Computed values

PBEsol ΔSCF on r2SCAN geometries gives a vacancy of S in zinc-blende ZnS (F-43m) (charge 0, atom: Zn with 3 S at 2.39 to 2.45 Å and 2 Zn at 2.89 Å, 1.8 Å from the defect) (remark: such values missed their lab check, which had only other elements) a Zn 2p binding energy shift with respect to the pristine bulk of -0.01 eV.
r2SCAN+rVV10 on rev-vdW-DF2 geometries gives an ordered monolayer of the alkyne C10H18 (R-C≡CH → RCC* + ½ H2, R = octyl) on bare Ir(111) (3.93 molecules per nm², 1 per cell) (remark: not checked against measurements; a thicker slab probably binds a little more strongly) a ΔE_rxn per molecule (vs uncoated surface + gas, negative if favourable) of -2.59 eV.